Computed values

amorphous In-Zn mixed oxide with a molar In-to-Zn ratio of 1:5, O atom (bonded to 4 Zn; 2.91 Å from the defect) at an O vacancy holding one H (charge +1; as H on metal; the missing O was bonded to 2 In and 2 Zn; nearest metals Zn at 2.0 Å, In at 2.2 Å, Zn at 2.3 Å, In at 2.4 Å and In at 2.8 Å); HSE06 on r²SCAN geometries (remark: such values missed their lab check; a learned potential made the glass); NQCC C_Q for ¹⁷O: 3.96 MHz
amorphous Ga-Zn mixed oxide with a molar Ga-to-Zn ratio of 1:5, Zn atom (bonded to 4 O; 3.84 Å from the defect) (the higher in coupling of 2 such) at an O vacancy holding one H (charge -1; as H on metal; the missing O was bonded to 1 Ga and 2 Zn; nearest metals Ga at 1.5 Å, Zn at 1.5 Å, Zn at 1.9 Å, Zn at 3.1 Å and Zn at 3.2 Å); LAK on r²SCAN geometries (remark: such values missed their lab check; a learned potential made the glass; it may ionize in a larger cell; metals trap two of the electrons, and in HSE06 such forms are almost never as stable as charge +1); electric quadrupole interaction constant C_Q(⁶⁷Zn): 32.2 MHz
amorphous InGaZnO$_4$ with a low mass density of 5.53 g cm⁻³, O atom (bonded to 2 Ga and 1 Zn; 2.73 Å from the defect) at interstitial H (charge -1; as H on metal; nearest metals Ga at 1.5 Å, Ga at 2.7 Å, Ga at 2.8 Å, Ga at 3.2 Å and Zn at 3.3 Å); r²SCAN (remark: such values missed their lab check; a learned potential made the glass; usually not the lowest form at this charge; includes a lasting rearrangement of the glass); NQCC C_Q for ¹⁷O: 4.18 MHz; electric field gradient asymmetry parameter: 0.54
GeSe$_2$ in non-crystalline form, one Ne atom; PBE0-D3(BJ) on r²SCAN+rVV10 geometries (remark: not checked against measurements; a learned potential made the glass; in some cells the top is approximate, as no saddle converged); median permeation activation energy E$_P$ (5 cells, maximum along the most favorable pathway through the glass, measured from the free gas): 0.39 eV; median diffusion barrier over 5 cells (highest point on the lowest-barrier path through the glass, relative to the lowest-energy site): 0.47 eV
splitting of surface-bound Si$_2$H$_6$ into 2 surface-bound SiH$_3$ fragments on molybdenum(110) with a pre-existing bromine coverage of 3.6 atoms per nm², periodic surface cell of 1.12 square nanometres; r²SCAN+rVV10//rev-vdW-DF2 (remark: the same calculation in rev-vdW-DF2 missed its lab check on clean surfaces' barriers; an adsorbate has partly split; it may split as it lands; the barrier may be far too high, as the path may not begin at the reactant's lowest pose; only an estimate, as no saddle converged); activation energy (E$_a$) relative to the adsorbed reactant state: 0.48 eV
α-quartz silicon(IV) oxide (P3$_2$21), Hf incorporated on the Si sublattice adjacent to Hf incorporated on the Si sublattice, charge -1, spin 1/2, about C1 symmetry, nucleus: O with 2 Hf at 1.93 to 1.97 Å, 1.97 Å from the atom with the most spin; DD-PBE0 on HSE06 geometries; ¹⁷O isotropic hyperfine coupling constant: -8.98 MHz; axial component of the ¹⁷O hyperfine tensor, (A∥ − A$_{iso}$)/2: -11.8 MHz; spin density integrated over the atom's Voronoi cell: 0.090 electrons
ordered Sc$_{0.125}$Al$_{0.875}$N (Cm), Ce incorporated on the Al sublattice, ordered alloy, Wyckoff position 2a, coordinated by 4 N at an average distance of 1.91 Å; DD-RSH-CAM (remark: this charge state isn't settled); distance between Ce and its nearest neighbor N in the -1 charge state: 2.28 Å; cerium displacement from the lattice site in the -1 charge state: 0.17 Å
perovskite SrHfO3 with 2 K for Sr and 1 O vacancy in 8 formula units, lowest arrangement found, stress-free, space group Pm, pseudocubic axes a ≤ b ≤ c, single domain at 0 K and fixed strain; LDA (remark: the same calculation in r2SCAN+rVV10 missed its lab check); smallest principal static dielectric constant ε$_s$,min: 24.1; intermediate principal value of the static permittivity tensor: 26.0; largest principal component of the total (electronic + ionic) static dielectric tensor: 29.0